Calculated properties

Within r²SCAN+rVV10, Si2H6 adsorbed on TiN(111) whose next N layer is made up entirely of O, with one H per three O, attached to O (adsorbed as the whole molecule, 1.08 per square nanometre) (remark: an idealized termination; some Bader basins are ill defined) is found to have a q_ads (Bader, net) of 0.03 e.
adsorbed cyclo[CH2CH2CH2CH2CH] on the Si-terminated tetragonal MoSi2(112) surface was studied in rev-vdW-DF2, where its total net Bader charge summed over the adsorbate atoms equals -0.62 e, its work-function difference between the surface with and without the adsorbate, one adsorbate per 1.24 nm² equals -0.25 eV and its highest-frequency harmonic mode of the adsorbate equals 2993 cm-1.
CH2C(CH2)O adsorbed on the Ru (10-15) facet was studied in rev-vdW-DF2, where its total net Bader charge summed over the adsorbate atoms equals -0.64 e, its work-function difference between the surface with and without the adsorbate, one adsorbate per 1.35 nm² equals -0.07 eV and its highest-frequency harmonic mode of the adsorbate equals 3072 cm-1.
SiCl4 adsorbed on hydroxylated monoclinic HfO2(001), with 7.6 bridging OH per nm² (coverage 0.95 per nm², intact) was studied in r²SCAN+rVV10, where its q_ads (Bader, net) equals 0.07 e and its adsorption-induced vacuum level shift equals 0.43 eV.
Within r²SCAN+rVV10, AlMe2(OiPr) adsorbed on a free monolayer of h-BN (adsorbed as the whole molecule, 0.74 per square nanometre) is found to have a q_ads (Bader, net) of 0.04 e and an adsorption-induced vacuum level shift of -0.28 eV.
Nb(NtBu)(NEt2)3 adsorbed on α-cristobalite SiO2(101) with 4.9 single silanols per nm² (adsorbed as the whole molecule, 0.61 per square nanometre) was studied in r²SCAN+rVV10 (remark: at best metastable, as a reacted form is lower in r2SCAN+rVV10), where its q_ads (Bader, net) equals 0.13 e and its adsorption-induced vacuum level shift equals -0.57 eV.
Within r²SCAN+rVV10, AlMe2Cl adsorbed on fluorinated bixbyite Y2O3(111), with 3.1 bridging F per nm² (adsorbed as the whole molecule, 0.52 per square nanometre) is found to have a q_ads (Bader, net) of 0.02 e and an adsorption-induced vacuum level shift of 0.38 eV.
Within r²SCAN+rVV10, atomic O adsorbed on hydroxylated α-Al2O3(0001), with 15.3 bridging OH per nm² (coverage of 0.73 nm⁻²) is found to have a q_ads (Bader, net) of -0.57 e, an adsorption-induced vacuum level shift of 0.53 eV and a modulus of the adsorbate's Hirshfeld-projected spin magnetic moment of 0.00 μB.
Ni(iPr-amd) adsorbed on Ni-terminated δ-Ni2Si(100) (axes b < a < c) (iPr-amd: N,N'-diisopropylacetamidinate) was studied in rev-vdW-DF2, where its total net Bader charge summed over the adsorbate atoms equals -0.57 e, its work-function difference between the surface with and without the adsorbate, one adsorbate per 1.57 nm² equals -1.07 eV and its highest-frequency harmonic mode of the adsorbate equals 3072 cm-1.
Within r²SCAN+rVV10, WF6 on β-Si3N4(0001) (6.0 F/nm², 6.0 NH/nm²) (adsorbed as the whole molecule, 0.67 per square nanometre) is found to have a q_ads (Bader, net) of -0.01 e and an adsorption-induced vacuum level shift of -0.12 eV.
atomic H adsorbed on Mo(110) precovered with 5.3 Br per nm² (1.12 nm² cell) was studied in rev-vdW-DF2, where its total net Bader charge summed over the adsorbate atoms equals -0.41 e, its work function shift upon adsorption equals 0.00 eV and its highest-frequency harmonic mode of the adsorbate equals 1372 cm-1.
Ir(CH2CHCH)(CO)3 adsorbed on the Ir (111) facet was studied in rev-vdW-DF2 (remark: some starts fell apart, so it may be short-lived), where its total net Bader charge summed over the adsorbate atoms equals -0.19 e, its work-function difference between the surface with and without the adsorbate, one adsorbate per 1.61 nm² equals -0.32 eV and its highest-frequency harmonic mode of the adsorbate equals 3143 cm-1.
Within rev-vdW-DF2, SiIOC(CH3)(CHC(CH3)(O)) on the Co/Si termination of CoSi2(110) is found to have a total net Bader charge summed over the adsorbate atoms of -1.68 e, a work-function difference between the surface with and without the adsorbate, one adsorbate per 1.21 nm² of -0.51 eV and a highest-frequency harmonic mode of the adsorbate of 3032 cm-1.
Within rev-vdW-DF2, the Al/Ir-terminated IrAl(110) surface with adsorbed Al(CH3CH(CH2)CH3)3F (remark: a bond is so stretched that an adsorbate may be little more than its pieces) is found to have a total net Bader charge summed over the adsorbate atoms of -0.47 e, a work-function difference between the surface with and without the adsorbate, one adsorbate per 1.79 nm² of -0.70 eV and a highest-frequency harmonic mode of the adsorbate of 3006 cm-1.
Within r²SCAN+rVV10, GaCl3 on clean anatase TiO2(101) (adsorbed as the whole molecule, 0.86 per square nanometre) is found to have a q_ads (Bader, net) of -0.03 e and an adsorption-induced vacuum level shift of 0.65 eV.
CCHCHCHCCHC adsorbed on Rh(111) was studied in rev-vdW-DF2, where its total net Bader charge summed over the adsorbate atoms equals -0.79 e, its work-function difference between the surface with and without the adsorbate, one adsorbate per 1.01 nm² equals -0.88 eV and its highest-frequency harmonic mode of the adsorbate equals 3075 cm-1.
SiF2N(CH3)2 on Si-terminated TaSi2(10-12) was studied in rev-vdW-DF2, where its total net Bader charge summed over the adsorbate atoms equals -0.55 e, its work-function difference between the surface with and without the adsorbate, one adsorbate per 1.53 nm² equals -0.31 eV and its highest-frequency harmonic mode of the adsorbate equals 3048 cm-1.
Within rev-vdW-DF2, CH3NHCH2CH adsorbed on the Ni (111) facet is found to have a total net Bader charge summed over the adsorbate atoms of -0.27 e, a work-function difference between the surface with and without the adsorbate, one adsorbate per 0.85 nm² of -1.32 eV and a highest-frequency harmonic mode of the adsorbate of 3282 cm-1.
SiH3 on Ni/Si-terminated NiSi(111) in the presence of preadsorbed silicon (2.6 × 10¹⁴ atoms/cm²) (periodic surface cell of 1.16 square nanometres) was studied in rev-vdW-DF2, where its total net Bader charge summed over the adsorbate atoms equals 0.13 e, its work function shift upon adsorption equals -0.11 eV and its highest-frequency harmonic mode of the adsorbate equals 2156 cm-1.
Within r²SCAN+rVV10, AsH3 adsorbed on clean Ge(100)-(2×2), primitive cell, buckled dimers (adsorbed as the whole molecule, 0.78 per square nanometre) (remark: at best metastable, as a reacted form is lower in r2SCAN+rVV10) is found to have a q_ads (Bader, net) of 0.19 e and an adsorption-induced vacuum level shift of -0.60 eV.
NH3 adsorbed on monolayer WSe2 (freestanding) (adsorbed as the whole molecule, 0.66 per square nanometre) was studied in r²SCAN+rVV10, where its q_ads (Bader, net) equals 0.02 e and its adsorption-induced vacuum level shift equals -0.41 eV.
SiMe3(NMe2) adsorbed on bare C54-TiSi2(001) (coverage 0.64 per nm², intact) was studied in r²SCAN+rVV10 (remark: the thin slab distorts; the surface is metastable, as it has a lower form; a bond of the surface opens), where its q_ads (Bader, net) equals -0.07 e and its Δφ upon adsorption equals -0.57 eV.
Within r²SCAN+rVV10, SiH2(NEt2)2 adsorbed on a free monolayer of MoS2, with one top S in 16 missing (adsorbed as the whole molecule, 0.72 per square nanometre) (remark: the gap nearly closes, so it's sensitive to the cell and method) is found to have a q_ads (Bader, net) of 0.04 e and an adsorption-induced vacuum level shift of 0.02 eV.
Within rev-vdW-DF2, Al(N(CH3)2)2 adsorbed on Al-terminated RuAl(100) is found to have a total net Bader charge summed over the adsorbate atoms of -0.59 e, a work-function difference between the surface with and without the adsorbate, one adsorbate per 1.07 nm² of -0.54 eV and a highest-frequency harmonic mode of the adsorbate of 3000 cm-1.